Computed values

MACE-MPA-0 (machine-learned potential) run on fluorite-type NiSi₂, Pb_Ni, 1 in 16 finished: substitution energy = 5.54 eV
PBEsol run on FrZnAs [P-6m2] finished: bulk modulus = 33 GPa
HSE06 run on rhombohedral Ti-W compound Ti₃W₄ [R3̄m], (0001) surface plane, 6.3 Å film finished: computed band gap = 0.00 eV
PET-OMat-S (machine-learned potential) run on Co12Cu3Pd [P-6m2] finished: elastic constant C44 = 58.44 GPa, highest zone-centre vibration of the computed cell = 296.9 cm⁻¹, energy of mixing from Co3Cu and Co3Pd in the P-6m2 structure = -11.47 meV/atom, Poisson's ratio (Hill average) = 0.312, longitudinal speed of sound in a polycrystal = 5.456 km/s, transverse speed of sound in a polycrystal = 2.853 km/s
r²SCAN run on triclinic vanadium chromium molybdenum germanide V₃Cr₆Mo₃Ge₄ [P1] finished: mean distance from V to its 14 nearest neighbours = 2.726 Å
PBEsol run on Nb4VIr5 [P4/mmm], (110) surface, 4.0 Å film finished: computed band gap = 0.00 eV
rev-vdW-DF2 run on Y2S2Se [Immm], (100) surface, 12.0 Å film finished: electron affinity = 3.48 eV
r2SCAN+SOC run on enargite-type Cu₃SbS₄, Rh_Cu (site 2 of 2), 1 in 12 (remark: doubtful: the average over energy may be far from the value at the Fermi level itself, and can even change the other way) finished: density of states within about 0.4 eV of the Fermi level = 0.362 states/eV per atom
r2SCAN+SOC run on tetragonal Pt-Cu compound Pt₂Cu [I4/mmm] finished: density of states within about 0.2 eV of the Fermi level = 0.956 states/eV per atom, mean Fermi velocity = 3.732 10⁵ m/s
LDA run on orthorhombic beryllium mercury sulfide BeHg₃S₄ [Amm2] finished: formation energy = -0.39 eV per atom
HISS run on monoclinic Al₃PAs₂ [C2] finished: computed band gap = 2.28 eV
rVV10 run on tetragonal palladium platinum germanide PdPtGe [I4̄m2], (100) surface plane, 9.9 Å film finished: work function = 5.07 eV
PBEsol run on tetragonal Ba-Zn-Ga-Al compound BaZnGa₂Al [I4̄m2], neutral Alᵢ, 25-atom cell finished: density of states within about 0.4 eV of the Fermi level = 0.292 states/eV per atom
PET-OMat-S (machine-learned potential) run on monoclinic ordered Sn₀.₇₅Si₀.₇₅Ge₀.₅C [Cm] finished: formation energy = 0.52 eV per atom
LDA run on LuWO4Cl [P-1] finished: computed widest gap near the Fermi level = 3.180 eV, computed gap between filled and empty levels = 3.180 eV
r²SCAN run on rhombohedral Sb₄Te₃ [R3̄m], Ir_Sb (3-fold site), 1 in 16 finished: computed gap between filled and empty levels = 0.000 eV